DFT results

compound  case  theory  remark  electronic energy change on forming the reactant complex from the isolated reactants [kJ/mol]  ΔE_elec of TS1 (Si–F formation, H transfer) vs. separated reactants [kJ/mol]  electronic energy of formation of the first intermediate (adduct) from the isolated reactants [kJ/mol]  E_elec rel. to isolated reactants (2nd intermediate, adduct) [kJ/mol]  electronic energy ΔE of the second TS (transfer of 2 H) measured from the separated reactants [kJ/mol]  Eel(INT3, adduct) − Eel(separated reactants) [kJ/mol]
Si–N bond scission by aqueous HF/HCl in the SiN_x model cluster Si(NHSiH3)F2-NHSiH3  3 additional explicit water molecules, 1 M preassociated etchant, associative pathway  ωB97M-V/SMD//B3LYP-D4  this method missed its lab check  -35.2  -26.1  -96.8  -96.9  -75.1  -92.6